Calculations on Ru dissolved in ScAl (space group Pm-3m, no. 221) (element-rich limits at μi = μi(pure element) or where a vacancy formation energy reaches zero, other compounds neglected) with PBEsol on r2SCAN geometries (remark: the same calculation in r2SCAN missed its lab check; may not be converged with the cell's size; this route is in doubt) yield an activation energy for Sc-vacancy-mediated diffusion at equilibrium under Sc-rich conditions, referenced to the most stable site of 4.69 eV and an equilibrium activation energy for diffusion by the Sc vacancy mechanism, relative to its most stable site (Al-rich limit) of 1.89 eV.